Computed values

hcp Pb (P63/mmc), (0001) surface, 5.8 Å film
functional: DFT-PBE
mean distance to the nearest neighbour: 3.350 Å
distance between the film's outermost nuclei: 2.655 Å
shortest distance between two atoms: 3.350 Å

RuNiAl<sub>2</sub> (P4/mmm, #123), (110) face, 10.5 Å thick film
functional: DFT-PBEsol
mean distance to the nearest neighbour: 2.487 Å
distance between the film's outermost nuclei: 8.430 Å
shortest distance between two atoms: 2.416 Å

ScInO<sub>3</sub> (R-3, #148), (0001) face, 4.8 Å thick film
functional: DFT-PBEsol
mean distance to the nearest neighbour: 2.005 Å
distance between the film's outermost nuclei: 3.123 Å
shortest distance between two atoms: 1.985 Å

NiNbO<sub>4</sub> (P2/c, #13), (001) face, 7.5 Å thick film
functional: DFT-r2SCAN
mean distance to the nearest neighbour: 1.862 Å
distance between the film's outermost nuclei: 6.880 Å
shortest distance between two atoms: 1.829 Å

TiTaAl4 (Amm2), (010) surface, 9.7 Å film
functional: DFT-PBEsol
mean distance to the nearest neighbour: 2.723 Å
distance between the film's outermost nuclei: 8.065 Å
shortest distance between two atoms: 2.662 Å

PtSeTe (P3m1, #156), (11-20) face, 9.8 Å thick film
functional: DFT-PBEsol
mean distance to the nearest neighbour: 2.496 Å
distance between the film's outermost nuclei: 7.505 Å
shortest distance between two atoms: 2.429 Å

LiAg, (110) film, about 13 Å thick, with Hf for the outermost Li
functional: DFT-PBE
mean distance to the nearest neighbour: 2.753 Å
height between the outermost atoms: 11.78 Å
distance from a replaced site to the nearest atom of the rest of the film: 2.760 Å

PdNiSi<sub>2</sub> (Pmn2<sub>1</sub>, #31), (100) face, 5.1 Å thick film
functional: DFT-PBEsol
mean distance to the nearest neighbour: 2.279 Å
distance between the film's outermost nuclei: 3.410 Å
shortest distance between two atoms: 2.224 Å

BiSbI<sub>6</sub> (R3, #146), 2D sheet, 1-layer
functional: PBE+D3(BJ)
mean distance to the nearest neighbour: 3.046 Å
height between the outermost atoms: 3.612 Å
lattice constant a: 7.474 Å

MnBi (P6<sub>3</sub>/mmc, #194), (10-10) face, 7.3 Å thick film
functional: DFT-PBEsol
mean distance to the nearest neighbour: 2.741 Å
distance between the film's outermost nuclei: 6.110 Å
shortest distance between two atoms: 2.689 Å

BPC<sub>2</sub> (P222<sub>1</sub>, #17), (110) face, 8.6 Å thick film
functional: DFT-PBEsol
mean distance to the nearest neighbour: 1.628 Å
distance between the film's outermost nuclei: 7.751 Å
shortest distance between two atoms: 1.482 Å

Ge<sub>3</sub>C (R3m, #160), (11-20) face, 3.7 Å thick film
functional: DFT-PBE
mean distance to the nearest neighbour: 2.025 Å
distance between the film's outermost nuclei: 3.047 Å
shortest distance between two atoms: 1.869 Å

SiS<sub>2</sub> (P4<sub>2</sub>/nmc, #137), 2D sheet, layer count 4
functional: r2SCAN+D3(BJ)
mean distance to the nearest neighbour: 2.145 Å
height between the outermost atoms: 19.30 Å
mean spacing of the layers: 5.540 Å

B1 CsCl, (001) face, 6.9 Å thick film
functional: DFT-PBEsol
mean distance to the nearest neighbour: 3.369 Å
distance between the film's outermost nuclei: 3.413 Å
shortest distance between two atoms: 3.369 Å

GdY<sub>2</sub>N<sub>3</sub> (P-3m1, #164), (11-20) face, 5.2 Å thick film
functional: DFT-PBEsol
mean distance to the nearest neighbour: 2.355 Å
distance between the film's outermost nuclei: 3.337 Å
shortest distance between two atoms: 2.332 Å

Hf<sub>2</sub>TaNbC<sub>4</sub> (P4/mmm, #123), (110) face, 9.1 Å thick film
functional: DFT-PBE
mean distance to the nearest neighbour: 2.203 Å
distance between the film's outermost nuclei: 6.898 Å
shortest distance between two atoms: 2.069 Å

PtCuO<sub>2</sub> (Pmna, #53), (110) face, 4.9 Å thick film
functional: DFT-PBEsol
mean distance to the nearest neighbour: 1.899 Å
distance between the film's outermost nuclei: 3.169 Å
shortest distance between two atoms: 1.849 Å

WIrO4 (P-421m), (100) surface, 4.6 Å film
functional: DFT-PBEsol
mean distance to the nearest neighbour: 1.881 Å
distance between the film's outermost nuclei: 4.384 Å
shortest distance between two atoms: 1.819 Å

TaP (P-6m2), (11-20) surface, 11.6 Å film
functional: DFT-PBE
mean distance to the nearest neighbour: 2.511 Å
distance between the film's outermost nuclei: 10.13 Å
shortest distance between two atoms: 2.470 Å

Hf4PtCd (C2/m), (100) surface, 11.5 Å film
functional: DFT-PBE
mean distance to the nearest neighbour: 2.833 Å
distance between the film's outermost nuclei: 9.577 Å
shortest distance between two atoms: 2.675 Å

clinosafflorite (CoAs<sub>2</sub>), (001) face, 8.0 Å thick film
functional: DFT-PBEsol
mean distance to the nearest neighbour: 2.260 Å
distance between the film's outermost nuclei: 5.929 Å
shortest distance between two atoms: 2.243 Å

CaC<sub>2</sub> (I4/mmm, #139), (001) face, 9.5 Å thick film
functional: DFT-r2SCAN
mean distance to the nearest neighbour: 1.685 Å
distance between the film's outermost nuclei: 7.592 Å
shortest distance between two atoms: 1.253 Å

CoCuAl (F-43m, #216), (110) face, 5.9 Å thick film
functional: DFT-PBE
remark: doubtful
mean distance to the nearest neighbour: 2.370 Å
distance between the film's outermost nuclei: 4.622 Å
shortest distance between two atoms: 2.282 Å

TaNbWS<sub>6</sub> (Cm, #8), 2D sheet, layer count 2
functional: PBE+D3(BJ)
mean distance to the nearest neighbour: 2.437 Å
height between the outermost atoms: 9.123 Å
mean spacing of the layers: 5.951 Å

Ba2SrPt3Sb3 (R32), (10-10) surface, 4.5 Å film
functional: DFT-PBEsol
mean distance to the nearest neighbour: 2.764 Å
distance between the film's outermost nuclei: 3.303 Å
shortest distance between two atoms: 2.596 Å

ordered GeS<sub>0.5</sub>Te<sub>0.5</sub> (Cm, #8), (010) face, 4.0 Å thick film
functional: DFT-PBE
mean distance to the nearest neighbour: 2.530 Å
distance between the film's outermost nuclei: 2.102 Å
shortest distance between two atoms: 2.437 Å

AlPb (C2/m, #12), (100) face, 5.3 Å thick film
functional: DFT-PBEsol
mean distance to the nearest neighbour: 2.978 Å
distance between the film's outermost nuclei: 2.810 Å
shortest distance between two atoms: 2.769 Å

beta-TaNO (P21/c), (001) surface, 5.1 Å film
functional: DFT (LDA)
mean distance to the nearest neighbour: 1.929 Å
distance between the film's outermost nuclei: 4.588 Å
shortest distance between two atoms: 1.899 Å

Mg2AsCl (R3m), (11-20) surface, 6.5 Å film
functional: DFT-PBEsol
mean distance to the nearest neighbour: 2.533 Å
distance between the film's outermost nuclei: 4.830 Å
shortest distance between two atoms: 2.421 Å

TaW<sub>6</sub> (Fmmm, #69), (010) face, 9.0 Å thick film
functional: DFT-r2SCAN
mean distance to the nearest neighbour: 2.701 Å
distance between the film's outermost nuclei: 6.966 Å
shortest distance between two atoms: 2.676 Å

PdNi5 (P2/m), (001) surface, 12.2 Å film
functional: DFT-PBEsol
mean distance to the nearest neighbour: 2.458 Å
distance between the film's outermost nuclei: 10.26 Å
shortest distance between two atoms: 2.423 Å

CrTaO<sub>4</sub> (Cmmm, #65), (100) face, 9.8 Å thick film
functional: DFT-PBE
mean distance to the nearest neighbour: 1.924 Å
distance between the film's outermost nuclei: 8.913 Å
shortest distance between two atoms: 1.832 Å